With DFT (LDA), we obtain for Ba2O6RuTa in P4/mmm a magnetic moment of 0.06 μB per atom.
With PBE+U, we obtain for Ca2FeNiO5 in Ima2 a magnetic moment of 0.67 μB per atom.
As measured, Ni (Fm-3m) has a saturation moment per atom of 0.6 μB (fcc). With optB86b-vdW, we obtain for Ni in Fm-3m a magnetic moment of 0.61 μB per atom.
With DFT-PBE, we obtain for Cs2CuF6 in Fm-3m (uniaxial ε_[111] = -3%, ε⊥ = 0) a magnetic moment of 0.11 μB per atom.